{"formula": "Cs2TeO4", "sg": "I4/mmm", "xc": "PBEsol", "elastic constant C13 [GPa]": 19.35, "elastic constant C33 [GPa]": 34.71, "elastic constant C44 [GPa]": 15.94, "Poisson's ratio (Hill average)": 0.209, "longitudinal speed of sound in a polycrystal [km/s]": 3.689, "transverse speed of sound in a polycrystal [km/s]": 2.236}
{"formula": "hexagonal Pd2Cd", "sg": "P6_3/mmc", "xc": "HSEsol", "density of states within about 0.2 eV of the Fermi level [states/eV per atom]": 0.205}
{"formula": "Mn3Sn", "sg": "Pm-3n", "xc": "r2SCAN+rVV10", "remark": "not the ground state", "net magnetic moment [μB per atom]": 2.82}
{"formula": "tetragonal Co3Pd5", "sg": "P4/mmm", "case": "+3% (001) biaxial strain", "xc": "MEAM (force field)", "energy relative to the unstrained cell [meV/atom]": 22.64, "mean in-plane stress, positive in tension [GPa]": 7.708}
{"formula": "rhombohedral CaGeSe2O8", "sg": "R-3m", "case": "lattice parameters set to CaGeS2O8 values", "xc": "PBEsol", "hole mass (harmonic mean over directions) [m_e]": 1.563}
{"formula": "AlSiTe3", "sg": "C2/m", "xc": "r2SCAN", "mean electron effective mass [electron masses]": 0.45}
{"formula": "orthorhombic Al4InP2Sb3", "sg": "Imm2", "case": "+1.5% [001] uniaxial strain", "xc": "vdW-DF2", "volume [Å³ per atom]": 29.0}
{"formula": "rhombohedral TaNi4", "sg": "R-3m", "xc": "PET-OMat-S (machine-learned potential)", "bulk modulus [GPa]": 180}